Relaxed structures from a DFT study of Cu on In's site at the In core of the Lomer edge dislocation in InP (F-43m)

They can include metastable forms and reference structures, such as a clean host or a free molecule. Learned potentials proposed many of the starting structures, and made any amorphous part.

The defect in the dipole's cell (CuIn279P280, charge +2), relaxed in r2SCAN:
560
Lattice="20.6708 -20.9767 -2.0937 20.6722 20.9767 2.0832 0 0 16.707" pbc="T T T"
In 9.594 -1.243 -0.054
In 20.704 -18.762 -0.007
P 22.859 -17.253 -0.006
P 18.73 -17.211 -0.006
In 21.265 -12.775 -0.007
In 25.399 -12.801 -0.009
In 17.216 -12.661 -0.004
In 13.133 -12.462 -0.003
P 23.347 -11.261 -0.007
P 27.551 -11.336 -0.008
P 19.282 -11.204 -0.004
P 11.021 -11.112 -0.002
P 15.237 -11.116 0
In 8.929 -6.941 0.01
In 13.091 -6.939 -0.002
In 17.19 -6.837 -0.003
In 21.202 -6.742 -0.006
In 25.356 -6.73 -0.008
In 29.582 -6.64 -0.008
In 33.806 -6.639 -0.009
P 11.011 -5.572 0.013
P 6.944 -5.42 -0.013
P 15.101 -5.441 0.004
P 19.119 -5.227 -0.006
P 23.231 -5.221 -0.006
P 27.411 -5.169 -0.008
P 35.976 -5.168 -0.01
P 31.693 -5.052 -0.009
In 1.568 -0.762 -0.002
In 5.71 -0.84 -0.008
In 16.312 -0.829 0.003
In 20.474 -0.759 -0.003
In 24.684 -0.732 -0.006
In 38.703 -0.733 -0.011
In 28.966 -0.646 -0.008
In 34.422 -0.646 -0.009
In 12.323 -1.141 0.061
P 20.229 -20.204 2.082
In 23.124 -15.778 2.081
In 19.007 -15.749 2.083
P 25.282 -14.308 2.083
P 21.11 -14.247 2.083
P 17.12 -14.09 2.084
In 19.298 -9.759 2.083
In 23.365 -9.759 2.081
In 27.547 -9.785 2.08
In 11.019 -9.711 2.084
In 15.225 -9.713 2.083
P 8.912 -8.353 2.086
P 13.124 -8.346 2.08
P 17.267 -8.256 2.083
P 21.311 -8.219 2.082
P 25.447 -8.249 2.081
P 29.619 -8.194 2.08
In 11.009 -4.131 2.073
In 7.044 -4.018 2.082
In 14.982 -4.005 2.08
In 18.903 -3.764 2.081
In 23.017 -3.737 2.082
In 27.262 -3.658 2.081
In 36.125 -3.657 2.079
In 31.694 -3.503 2.08
P 9.061 -2.586 2.062
P 12.959 -2.581 2.079
P 5.245 -2.279 2.081
P 16.788 -2.274 2.081
P 20.877 -2.216 2.082
P 25.043 -2.203 2.082
P 38.341 -2.203 2.078
P 29.362 -2.112 2.081
P 34.023 -2.112 2.079
In 8.498 2.027 2.066
In 13.527 2.049 2.077
In 4.209 2.191 2.082
In 17.829 2.199 2.081
In 22.009 2.218 2.082
In 37.285 2.248 2.078
In 26.101 2.25 2.082
In 29.917 2.757 2.08
In 33.468 2.756 2.08
P 11.019 3.229 2.082
P 6.458 3.623 2.084
P 15.58 3.626 2.085
P 19.852 3.726 2.083
P 23.983 3.767 2.082
P 27.809 4.069 2.081
P 35.576 4.067 2.079
P 31.693 4.47 2.08
In 8.943 8.032 2.083
In 13.101 8.037 2.084
In 17.314 8.181 2.083
In 21.453 8.209 2.081
In 25.497 8.32 2.082
In 29.578 8.518 2.082
P 11.021 9.623 2.085
P 15.164 9.644 2.085
P 19.367 9.717 2.083
P 23.434 9.78 2.079
P 27.476 9.864 2.083
In 21.517 14.241 2.08
In 25.532 14.157 2.073
In 17.363 14.25 2.083
P 19.486 15.759 2.081
P 23.595 15.756 2.076
P 11.015 -5.57 4.143
In 9.639 -1.174 4.099
In 12.369 -1.163 4.109
In 20.706 -18.762 4.17
P 22.863 -17.252 4.17
P 18.731 -17.212 4.172
In 21.264 -12.774 4.173
In 25.399 -12.799 4.172
In 17.215 -12.66 4.171
In 13.132 -12.462 4.172
P 23.347 -11.26 4.171
P 27.551 -11.336 4.169
P 19.281 -11.202 4.173
P 11.021 -11.11 4.172
P 15.236 -11.115 4.168
In 8.933 -6.948 4.165
In 13.094 -6.946 4.163
In 17.193 -6.839 4.17
In 21.204 -6.743 4.17
In 25.357 -6.731 4.17
In 29.582 -6.641 4.169
In 33.804 -6.64 4.168
P 6.932 -5.444 4.166
P 15.1 -5.443 4.157
P 19.12 -5.228 4.169
P 23.232 -5.222 4.17
P 27.411 -5.169 4.169
P 35.973 -5.169 4.168
P 31.692 -5.052 4.168
In 1.56 -0.764 4.173
In 5.698 -0.844 4.162
In 16.327 -0.83 4.158
In 20.479 -0.761 4.168
In 24.686 -0.733 4.17
In 38.7 -0.734 4.166
In 28.966 -0.646 4.17
In 34.42 -0.646 4.168
P 7.912 0.631 4.16
P 14.111 0.633 4.163
P 3.746 0.747 4.174
P 18.289 0.749 4.17
P 22.481 0.773 4.171
P 26.697 0.83 4.171
P 36.687 0.829 4.167
P 30.575 1.376 4.169
P 32.808 1.375 4.169
In 11.018 4.841 4.158
In 6.658 5.115 4.174
In 15.381 5.124 4.173
In 19.59 5.205 4.17
In 23.706 5.231 4.17
In 27.693 5.502 4.17
In 35.692 5.499 4.168
In 31.692 5.82 4.169
P 8.917 6.462 4.173
P 13.122 6.465 4.172
P 17.43 6.672 4.175
P 21.604 6.734 4.172
P 25.592 6.889 4.17
P 29.586 7.129 4.17
P 33.799 7.127 4.168
In 11.022 11.188 4.172
In 15.169 11.196 4.172
In 19.35 11.221 4.171
In 23.419 11.226 4.168
In 27.479 11.264 4.17
P 17.268 12.73 4.172
P 25.447 12.731 4.162
P 13.095 12.783 4.173
P 21.402 12.76 4.169
In 19.698 17.241 4.171
In 23.807 17.21 4.168
P 21.833 18.76 4.169
P 8.91 -8.357 6.246
P 13.126 -8.351 6.247
In 15.011 -4.042 6.243
P 9.103 -2.622 6.175
P 12.917 -2.644 6.161
In 8.517 2.022 6.231
In 13.494 2.052 6.214
In 17.82 2.205 6.245
P 20.23 -20.203 6.261
In 23.129 -15.782 6.262
In 19.008 -15.749 6.261
P 21.113 -14.25 6.26
P 25.287 -14.311 6.259
P 17.12 -14.09 6.26
In 19.298 -9.758 6.261
In 23.365 -9.758 6.259
In 27.549 -9.786 6.258
In 11.019 -9.715 6.26
In 15.228 -9.719 6.254
P 17.266 -8.256 6.259
P 21.31 -8.218 6.259
P 25.447 -8.249 6.258
P 29.619 -8.194 6.257
In 10.995 -4.24 6.258
In 7.025 -4.04 6.251
In 18.905 -3.77 6.256
In 23.016 -3.738 6.258
In 27.261 -3.658 6.258
In 36.126 -3.658 6.256
In 31.695 -3.503 6.257
P 5.254 -2.276 6.26
P 16.778 -2.274 6.251
P 20.873 -2.216 6.258
P 25.04 -2.203 6.259
P 38.343 -2.203 6.255
P 29.361 -2.113 6.258
P 34.024 -2.113 6.256
In 4.215 2.195 6.255
In 22.006 2.219 6.257
In 37.285 2.248 6.255
In 26.1 2.25 6.259
In 29.916 2.757 6.257
In 33.468 2.756 6.257
P 11.014 3.241 6.254
P 6.473 3.615 6.267
P 15.56 3.618 6.266
P 19.848 3.727 6.26
P 23.981 3.767 6.26
P 27.808 4.069 6.258
P 35.577 4.067 6.257
P 31.693 4.47 6.257
In 8.944 8.033 6.26
In 13.1 8.039 6.258
In 17.314 8.183 6.263
In 21.453 8.211 6.261
In 25.495 8.318 6.258
In 29.578 8.519 6.257
P 11.021 9.625 6.261
P 15.163 9.645 6.261
P 19.366 9.719 6.263
P 23.434 9.783 6.261
P 27.473 9.862 6.255
In 25.515 14.137 6.258
In 17.359 14.248 6.261
In 21.508 14.234 6.259
P 23.587 15.748 6.257
P 19.48 15.756 6.26
P 18.734 -17.213 8.349
In 21.265 -12.774 8.348
In 25.399 -12.799 8.347
In 17.214 -12.66 8.348
In 13.132 -12.461 8.349
P 23.347 -11.261 8.347
P 27.552 -11.337 8.346
P 19.281 -11.203 8.348
P 11.02 -11.109 8.35
P 15.236 -11.112 8.345
In 8.903 -6.982 8.339
In 13.117 -6.98 8.345
In 17.196 -6.842 8.347
In 21.203 -6.744 8.348
In 25.357 -6.731 8.347
In 29.583 -6.64 8.346
In 33.807 -6.639 8.346
P 11.012 -5.637 8.324
P 15.097 -5.441 8.342
P 19.117 -5.226 8.348
P 23.23 -5.221 8.348
P 27.41 -5.169 8.347
P 35.977 -5.168 8.345
P 31.694 -5.052 8.346
In 12.926 -1.484 8.324
In 16.396 -0.836 8.344
In 20.489 -0.765 8.347
In 24.686 -0.733 8.347
In 38.701 -0.734 8.344
In 28.966 -0.646 8.346
In 34.421 -0.646 8.345
P 18.304 0.775 8.348
P 22.481 0.777 8.348
P 26.696 0.83 8.348
P 36.689 0.829 8.344
P 30.575 1.376 8.346
P 32.809 1.375 8.346
In 11.021 4.852 8.345
In 19.586 5.204 8.349
In 23.706 5.232 8.349
In 27.693 5.502 8.346
In 35.692 5.499 8.345
In 31.692 5.821 8.345
P 8.918 6.465 8.349
P 13.121 6.471 8.348
P 21.602 6.732 8.349
P 25.592 6.89 8.348
P 29.586 7.13 8.345
P 33.799 7.129 8.345
In 27.476 11.258 8.341
In 19.7 17.24 8.348
In 23.807 17.206 8.345
P 21.838 18.76 8.347
In 20.711 -18.762 8.351
P 22.869 -17.257 8.351
P 6.957 -5.41 8.369
In 9.105 -1.537 8.396
In 1.556 -0.767 8.355
In 5.644 -0.841 8.359
P 7.942 0.646 8.353
P 14.089 0.677 8.354
P 3.732 0.771 8.356
In 6.664 5.111 8.358
In 15.372 5.121 8.354
P 17.424 6.666 8.353
In 11.022 11.188 8.35
In 15.168 11.196 8.35
In 19.351 11.223 8.351
In 23.42 11.228 8.353
P 17.268 12.73 8.351
P 25.45 12.733 8.357
P 13.095 12.783 8.351
P 21.404 12.762 8.351
P 20.258 -20.212 10.437
In 23.126 -15.779 10.438
In 19.007 -15.748 10.437
P 25.285 -14.31 10.433
P 21.111 -14.248 10.436
P 17.119 -14.088 10.437
In 19.299 -9.759 10.436
In 23.366 -9.759 10.435
In 27.549 -9.787 10.435
In 11.015 -9.715 10.439
In 15.232 -9.724 10.437
P 13.129 -8.358 10.438
P 8.912 -8.348 10.444
P 17.267 -8.256 10.437
P 21.311 -8.219 10.436
P 25.448 -8.25 10.435
P 29.619 -8.195 10.434
In 10.922 -4.329 10.434
In 18.901 -3.772 10.44
In 23.013 -3.739 10.437
In 27.26 -3.658 10.435
In 36.133 -3.656 10.434
In 31.697 -3.503 10.434
P 16.765 -2.272 10.446
P 20.866 -2.215 10.439
P 25.037 -2.203 10.436
P 38.355 -2.204 10.433
P 29.361 -2.113 10.435
P 34.028 -2.113 10.434
In 17.808 2.21 10.443
In 22.002 2.22 10.437
In 37.288 2.249 10.432
In 26.098 2.251 10.436
In 29.916 2.757 10.434
In 33.469 2.756 10.434
P 11.008 3.26 10.436
P 6.487 3.606 10.44
P 15.541 3.606 10.443
P 19.841 3.726 10.438
P 23.978 3.766 10.437
P 27.808 4.069 10.435
P 35.578 4.067 10.434
P 31.693 4.471 10.434
In 8.945 8.031 10.442
In 13.099 8.039 10.439
In 17.314 8.184 10.439
In 21.452 8.209 10.438
In 25.499 8.321 10.436
In 29.579 8.518 10.434
P 11.02 9.626 10.439
P 15.163 9.644 10.438
P 19.367 9.718 10.439
P 23.435 9.78 10.439
P 27.478 9.868 10.434
In 21.52 14.241 10.44
In 25.535 14.159 10.445
In 17.364 14.25 10.439
P 19.488 15.759 10.439
P 23.6 15.759 10.443
In 15.033 -4.072 10.452
In 7.109 -3.988 10.463
P 12.869 -2.742 10.455
P 5.297 -2.259 10.468
In 8.52 1.988 10.507
In 13.446 2.071 10.455
In 4.229 2.196 10.46
P 9.204 -2.56 10.633
In 20.71 -18.762 12.524
P 22.868 -17.259 12.522
P 18.733 -17.213 12.524
In 21.264 -12.774 12.524
In 25.399 -12.8 12.522
In 17.214 -12.66 12.526
In 13.132 -12.459 12.527
P 23.347 -11.261 12.523
P 27.551 -11.337 12.523
P 19.281 -11.203 12.525
P 11.021 -11.107 12.529
P 15.236 -11.113 12.529
In 8.914 -6.963 12.542
In 13.111 -6.981 12.535
In 17.202 -6.848 12.53
In 21.205 -6.744 12.525
In 25.357 -6.731 12.523
In 29.583 -6.64 12.523
In 33.808 -6.639 12.522
P 15.101 -5.454 12.544
P 6.958 -5.406 12.547
P 19.12 -5.227 12.528
P 23.231 -5.221 12.525
P 27.411 -5.169 12.523
P 35.979 -5.168 12.521
P 31.694 -5.052 12.522
Cu 9.108 -1.474 12.549
In 1.608 -0.758 12.533
In 5.855 -0.791 12.544
In 16.322 -0.827 12.538
In 20.466 -0.763 12.528
In 24.678 -0.732 12.525
In 38.718 -0.732 12.521
In 28.964 -0.646 12.523
In 34.426 -0.645 12.521
P 8.176 0.515 12.537
P 13.997 0.632 12.534
P 3.818 0.725 12.532
P 18.265 0.76 12.528
P 22.467 0.773 12.525
P 26.691 0.829 12.524
P 36.699 0.826 12.52
P 30.576 1.375 12.522
P 32.81 1.374 12.522
In 11.025 4.848 12.541
In 6.659 5.108 12.529
In 15.374 5.124 12.529
In 19.586 5.204 12.528
In 23.707 5.232 12.525
In 27.694 5.502 12.523
In 35.692 5.5 12.521
In 31.692 5.822 12.522
P 8.918 6.461 12.529
P 13.123 6.472 12.528
P 17.426 6.668 12.525
P 21.602 6.731 12.525
P 25.594 6.891 12.524
P 29.587 7.131 12.523
P 33.799 7.13 12.522
In 11.023 11.188 12.529
In 15.17 11.196 12.527
In 19.354 11.223 12.526
In 23.424 11.231 12.525
In 27.482 11.261 12.525
P 17.27 12.73 12.527
P 25.454 12.735 12.528
P 13.096 12.783 12.527
P 21.407 12.763 12.527
In 19.717 17.245 12.528
In 23.848 17.222 12.532
P 21.862 18.761 12.53
P 11.025 -5.625 12.556
In 12.686 -1.474 12.598
P 9.145 -2.515 14.502
P 20.232 -20.206 14.612
In 23.127 -15.782 14.609
In 19.007 -15.749 14.612
P 25.284 -14.309 14.609
P 21.112 -14.25 14.612
P 17.12 -14.089 14.614
In 19.3 -9.76 14.614
In 23.366 -9.76 14.612
In 27.548 -9.786 14.611
In 11.016 -9.712 14.62
In 15.23 -9.72 14.62
P 13.128 -8.355 14.629
P 8.913 -8.35 14.632
P 17.268 -8.259 14.619
P 21.312 -8.22 14.613
P 25.448 -8.25 14.612
P 29.619 -8.195 14.611
In 10.94 -4.2 14.621
In 7.128 -3.96 14.633
In 14.998 -4.031 14.626
In 18.896 -3.764 14.616
In 23.012 -3.736 14.613
In 27.26 -3.657 14.611
In 36.132 -3.656 14.609
In 31.696 -3.502 14.61
P 5.285 -2.261 14.601
P 16.77 -2.27 14.617
P 20.868 -2.215 14.615
P 25.038 -2.203 14.612
P 38.352 -2.203 14.608
P 29.361 -2.113 14.611
P 34.027 -2.113 14.609
In 8.508 1.984 14.59
In 4.224 2.19 14.615
In 17.814 2.203 14.627
In 22.004 2.219 14.616
In 37.287 2.249 14.608
In 26.099 2.251 14.613
In 29.917 2.757 14.611
In 33.469 2.756 14.61
P 11.015 3.246 14.627
P 6.476 3.608 14.611
P 15.555 3.609 14.608
P 19.844 3.723 14.614
P 23.98 3.766 14.613
P 27.808 4.068 14.611
P 35.577 4.067 14.609
P 31.693 4.471 14.61
In 8.944 8.03 14.617
In 13.1 8.038 14.619
In 17.316 8.184 14.614
In 21.453 8.21 14.613
In 25.5 8.322 14.613
In 29.58 8.519 14.612
P 11.021 9.624 14.616
P 15.164 9.645 14.615
P 19.368 9.718 14.613
P 23.436 9.78 14.611
P 27.479 9.867 14.615
In 21.524 14.243 14.614
In 25.545 14.165 14.612
In 17.367 14.251 14.615
P 19.491 15.759 14.614
P 23.604 15.759 14.615
P 12.91 -2.655 14.744
In 13.474 2.057 14.657
P 7.921 0.626 16.7
P 14.1 0.631 16.706
P 3.75 0.747 16.705
P 18.282 0.745 16.703
P 22.478 0.772 16.701
P 26.696 0.83 16.701
P 36.689 0.829 16.696
P 30.576 1.376 16.699
P 32.809 1.375 16.699
In 11.022 4.844 16.709
In 6.658 5.109 16.695
In 15.38 5.119 16.699
In 19.589 5.203 16.702
In 23.708 5.231 16.701
In 27.694 5.502 16.699
In 35.692 5.499 16.697
In 31.692 5.821 16.699
P 8.917 6.462 16.705
P 13.124 6.467 16.706
P 17.429 6.668 16.7
P 21.604 6.731 16.701
P 25.594 6.89 16.7
P 29.587 7.13 16.7
P 33.799 7.129 16.698
In 11.023 11.188 16.704
In 15.17 11.196 16.703
In 19.353 11.223 16.702
In 23.423 11.23 16.698
In 27.482 11.264 16.705
P 17.27 12.73 16.702
P 25.451 12.733 16.694
P 13.096 12.783 16.704
P 21.405 12.762 16.7
In 19.715 17.246 16.701
In 23.847 17.227 16.7
P 21.857 18.761 16.699
